crystal; symmetry; theory; effective mass of electrons [m₀]
Ru4H3BC12O12; Cm; r²SCAN+rVV10; 11.00
RbTa3O6(TeO3)2; Pbcm; DFT (r2SCAN); 1.50
low-temperature argyrodite Li6AsS5I; -; DFT (r2SCAN); 0.35
CsKIn2I8; R-3; r²SCAN+rVV10; 0.68
beta-In(IO3)3; -; r²SCAN+rVV10; 1.00
monoclinic Li2ZrF6; P21/c; DFT (r2SCAN); 12.00
(NH4)3Al2(PO4)3; C2/c; DFT (r2SCAN); 0.51
HfZr2Ni4Bi4; I-42m; DFT (r2SCAN); 0.37
BaYAgTe3; C2/m; r²SCAN+rVV10; 0.39
SrMgPaN3; P21/m; DFT (r2SCAN); 3.10
KTaS4; C2/c; r²SCAN+rVV10; 0.53
Ni2Mo3O8; P63mc; r²SCAN+U; 18.00